Computed values

## SrPbNb2O6 (P4/mmm, No. 123), ε_biax = +2% in the (001) plane
optB88-vdW results
mean atomic volume: 13.9 Å^3/atom